DFT results

compound & symmetry & case & theory & remark & result \\
\hline
amorphous MoO$_{3}$ with 4.1 OH/nm² (model of the native oxide on Mo) & - & reaction [C4H9O3P]H* + HfCl4 → [C4H9O3P]HfCl3* + HCl at a full inhibitor layer of butylphosphonic acid (bound by BuPO3H2 + OH* → PC4H10O3* + H2O; 3.4 per nm²), 1.46 nm² cell, gas at 10 Pa & transition-state theory on r2SCAN+rVV10 & not checked against measurements; a chelated product may be lower; a structure isn't fully relaxed; from a constrained structure, not a true saddle; one patch of a glass that a learned potential made; with estimated vibrations & log10 of the site-normalised net rate (s⁻¹) at 150 °C, parallel reactions not considered 4.2; log10 of the site-normalised net rate (s⁻¹) at 250 °C, parallel reactions not considered 4.1; log10 of the site-normalised net rate (s⁻¹) at 350 °C, parallel reactions not considered 4.1 \\
hydrogen interstitial (H_i) in amorphous In-Zn oxide with In:Zn = 1:3 & - & Fermi level at the conduction band minimum, against ½H2 & DD-PBE0 & a learned potential made the glass; not checked against measurements; some of its traps are shallow in r2SCAN, and may ionise in a larger cell & site-to-site variation (standard deviation) of ΔH$_{f}$ for the defect with charge -1 0.38 eV; standard deviation of E$_{form}$ across sites for q = -1 (only the hydride included at q = -1) 0.22 eV \\
amorphous gallium zinc oxide with an atomic Ga:Zn ratio of 2:1 & - & O atom (bonded to 2 Ga and 1 Zn; 3.26 Å from the defect) at an O vacancy holding one H (charge -1; as H on metal; the missing O was bonded to 2 Ga and 2 Zn; nearest metals Ga at 1.1 Å, Ga at 1.7 Å, Zn at 2.5 Å, Ga at 3.2 Å and Zn at 3.4 Å) & DFT-r2SCAN & not checked against measurements; a learned potential made the glass; metals trap two of the electrons, and in HSE06 such forms are almost never as stable as charge +1; includes a lasting rearrangement of the glass; without the cell's charged background, about 0.2 eV higher per unit of positive charge; with the core hole its sign may differ & initial-state O 1s core-level shift (CLS) from the mean O binding energy in the defect-free film -0.04 eV; defect-induced initial-state shift in the O 1s binding energy of the same atom -0.12 eV \\
isolated TiO$_{2}$(112) slab of 6 cation layers cleaved from bulk anatase (I41/amd) & - & with 1 HF taken up on each face per 29 Å² cell & r2SCAN+rVV10 & not checked against measurements; these methods wrongly put other TiO2 phases below rutile & energy above the bulk rutile polymorph (P42/mnm) plus free HF at 0 K 65.7 meV per cation; bulk energy of the corresponding polymorph with respect to rutile (P42/mnm) -4.3 meV per cation \\
beta-silicon nitride & - & interstitial silicon (Si$_{\mathrm{i}}$), charge -3, spin 1/2, about C3h symmetry, nucleus: Si with 4 N at 1.81 to 1.94 Å and 1 Si at 2.34 Å, 2.34 Å from the atom with the most spin, mean of 3 alike & DFT-HSE06 & - & spin density integrated over the atom's Voronoi cell -0.005 electrons; s-orbital spin population in the atom's PAW sphere -0.003 electrons; p-orbital spin population in the atom's PAW sphere -0.007 electrons \\
Ru (ruthenium) & P6$_{3}$/mmc, hexagonal & unsupported nanowire of diameter 0.62 nm with its axis along [2-1-10], made, 6 atoms per repeat & PBEsol on rescaled r2SCAN geometries & functionals differ widely on its moments & max. site magnetic moment 0.21 Bohr magnetons; lowest site magnetic moment (largest moment taken as positive) -0.05 Bohr magnetons; net total of the atom-resolved magnetic moments (6-atom cell) 0.87 Bohr magnetons \\
α-quartz silica & P3$_{2}$21, trigonal & interstitial oxygen paired with a phosphorus atom occupying a silicon lattice site (O$_{\mathrm{i}}$–P$_{\mathrm{Si}}$), charge +1, C1 symmetry & RPBE at r2SCAN's lattice & - & average distance between the defect P atom and 4 neighboring O atoms 1.555 Å; O-O bond distance at the defect site 1.484 Å \\
zinc-blende GaP & F-43m & interstitial Zn, with the pure elements as reservoirs & DFT-HSE06 & a lower state may be missing; not checked against measurements & formation energy for E$_{F}$ in the middle of the band gap 2.90 eV; thermodynamically stable charge state at E$_{F}$ = E$_{VBM}$ + E$_{g}$/2 2 e; defect formation energy at the valence band maximum (q = +2) 0.64 eV \\
AlN(10-10) surface with each top-layer Al capped by one NH$_{2}$ and each top-layer N by one H & - & band of the Al-N stretch of NH2 bonded to Al (mixed with the motion of the slab's own bonds; one mode per cell), 0.9 nm² cell & DFT-PBEsol & - & harmonic frequency ω 747 cm^-1 \\
interstitial H in amorphous Ga-Zn oxide (Ga:Zn = 1:1) & - & 162-atom sample no. 8 & DD-PBE0 & a learned potential made the glass; not checked against measurements & energy below the CB edge at which the formation energies of the most stable +1 site and the most stable -1 site cross (hydride only for charge -1) 0.03 eV; depth of the thermodynamic transition level ε(+1/-1) below the CBM, using the most stable site for each charge 0.03 eV \\
the gas-phase reaction Al(CH3CH(CH3)O)(CH3)2 + cyclo[OSiH2OSiH2OSiH2] → Al(OSiH2OSiH2OSiH2CH3)(CH3CH(CH3)O)(CH3) & - & second reactant: a molecular model of a siloxane ring of three Si; surface modeled: silica & ωB97X-D3(BJ) & the new group bends back onto the metal, which a surface may not allow & charge on the aluminum centre in the product by Hirshfeld partitioning 0.53 e; net atomic charge on the product's reaction-site Si from Hirshfeld population analysis 0.42 e \\
Si(001)-2×1 surface without adsorbates & - & band of the bend of SiH bonded to Ge and two Si (2 modes per cell) at the reacting site after the step SiH2Cl2(g) → SiHCl2* + H* (at the two atoms of one dimer (bare Si and bare Ge)), 2.4 nm² cell & DFT-PBEsol & the product may have lower forms & intensity-weighted mean harmonic frequency 580 cm^-1 \\
amorphous mixed oxide of indium, gallium and zinc in the atomic proportions 2:1:1 & - & In atom (bonded to 5 O; 3.42 Å from the defect) at an O vacancy (charge +2; the missing O was bonded to 2 In and 1 Ga; nearest metals In at 2.2 Å, Ga at 2.9 Å, Zn at 3.2 Å, In at 3.4 Å and Ga at 3.8 Å) & DFT-r2SCAN & such values missed their lab check, which had only other elements; a learned potential made the glass & indium-115 quadrupolar coupling C_Q -385 MHz; asymmetry parameter of the nuclear quadrupole interaction 0.85 \\
the gas-phase dissociative electron attachment e⁻ + IrF3(NH2) → IrF3⁻ + NH2 & - & - & PBE0-D3(BJ)//ωB97X-D3(BJ) & not checked against measurements; a ground state's spin is unsure & 0 K thermochemical limit for the reaction 0.36 eV \\
Ir (iridium) & Fm-3m, cubic & - & DFT-r2SCAN & not checked against measurements & ballistic conductance per cross-sectional area of the bulk crystal for [10-1] transport at 300 K 2.01 ×10¹⁵ S/m² \\
an extra Al atom in densified amorphous SiO2 & - & charge 0, mean over cells & HSE06 on r2SCAN geometries & not checked against measurements; the glass is a bond-switching model & E$_{m}$ for migration 10 Å away from the lowest-energy site 2.78 eV \\
Rh (rhodium) & Fm-3m, cubic & diffusion of interstitial oxygen, under 1 bar each of H2O and H2, as if the solution stayed dilute and no compound formed & r2SCAN + harmonic transition-state theory & this method missed its lab check on diffusivities & log10 permeability in atoms/(m·s) at 100 °C -45.4; log10 permeability in atoms/(m·s) at 400 °C -16.1; log10 permeability in atoms/(m·s) at 800 °C -2.3 \\
electron-attachment-induced fragmentation of vapor-phase AsCl$_{2}$(NCO) into AsCl(NCO)⁻ and neutral Cl & - & - & B2GP-PLYP-D3(BJ)//ωB97X-D3(BJ) & not checked against measurements & 0 K thermochemical limit for the reaction 1.33 eV \\
initially clean Al(110) after adsorption of 4.4 Cl atoms per nm² & - & reaction 1/2 Cl2(g) → Cl(surface), 0.90 nm² cell & r2SCAN+rVV10 & this method missed its lab check & mean ΔE$_{rxn}$ from zero up to this coverage -2.51 eV; average ΔE of reaction over the coverage range from 2.2 per nm² to the present coverage -2.47 eV \\
clean TiN(100) slab & - & O atom (bonded to C, and to Ti of the surface; O-C 1.17 Å, O-surface Ti 2.50 Å) of intact adsorbed tricarbonyl(2,3-dimethylbutadiene)ruthenium, coverage 0.86 per nm² & PBEsol ΔSCF on r2SCAN+rVV10 geometries & not checked against measurements & O 1s binding energy plus the adsorbate-free surface's work function, minus the 1s binding energy of O bonded to C in gas-phase Ru(dmbd)(CO)$_{3}$ -2.89 eV \\
zinc-blende Si$_{0.5}$Ge$_{0.5}$ & - & interstitial iron (Fe$_{\mathrm{i}}$), an ordered alloy, charge 0, spin 1, about Td symmetry, nucleus: Fe with 4 Si at 2.41 to 2.42 Å and 6 Ge at 2.80 to 2.81 Å, part of the defect and with the most spin & DFT-HSE06 & transition-metal guests' couplings missed their lab check; the orbital term is left out, and may be large & ⁵⁷Fe isotropic HFC constant -21.3 MHz; ⁵⁷Fe dipolar hyperfine parameter A$_{dip}$ (A∥ = A$_{iso}$ + 2A_dip) 0.00 MHz \\
(Al, Sb) co-doped anatase TiO$_{2}$ (1 Al_Ti + 1 Sb_Ti in 16 f.u.) & - & lowest arrangement found, stress-free, space group Pmm2 & r2SCAN+rVV10 & not checked against measurements & maximum O displacement from the ideal position 0.08 Å \\
bare Ge(100), with buckled dimers (p(2×2)) & - & etch step CF4(g) → CF3 (on 1 Ge) + F (on 1 Ge) (CF4 breaking its C-F bond), 1.28 nm² cell & rev-vdW-DF2//r2SCAN+rVV10 & not checked against measurements & activation barrier relative to the adsorbed state 1.41 eV; transition state energy with respect to the separated reactants 1.26 eV; E$_{b}$,rev 2.49 eV; overall energy barrier (largest energy rise from any state to any later state) 1.41 eV \\
a Si dangling bond (backed by three N) with Al in place of the Si near the interface of SiO2 on Si3N4 & - & 2.0 Å into the amorphous Si3N4 from interface 1 & DFT-HSE06 & one site in one model; the glass itself may hold the carrier; this method missed its lab check & defect level (-1/-3) above E$_{V}$ of a-Si$_{3}$N$_{4}$ 4.22 eV \\